DFT results

Compound & Case & Theory & Remark & Result \\
\hline
CH$_3$OH* → CH$_3$O* + H* on ethylbenzene-precovered Ru(0001) (1.3 molecules/nm²) & 1.59 nm² cell, PhEt: ethylbenzene & optB88-vdW//rev-vdW-DF2 & the same calculation in rev-vdW-DF2 missed its lab check on clean surfaces' barriers & intrinsic activation energy of the surface step, from the adsorbed reactant 0.57 eV; E$_{TS}$ − E(separately adsorbed products) 1.18 eV \\
decomposition of surface-bound MoOF to surface-bound MoF and oxygen adatom on Mo(321) & - & rev-vdW-DF2 & this method missed its lab check & intrinsic activation energy of the surface step, from the adsorbed reactant 0.57 eV \\